At the rev-vdW-DF2 level, the bond-breaking step BH$_3$* → BH$_2$* + hydrogen adatom on molybdenum (110) with a preadsorbed (CH$_3$)$_3$CN density of 1.7 nm⁻² (1.75 nm² cell) shows a boron-hydrogen distance in the activated complex (bond being broken) of 1.80 Å, an imaginary frequency of the transition state (magnitude, rigid slab) of 658 1/cm, a net Bader charge of the adsorbate at the transition state of -0.90 e and a ZPE difference between transition state and initial state of -0.10 eV.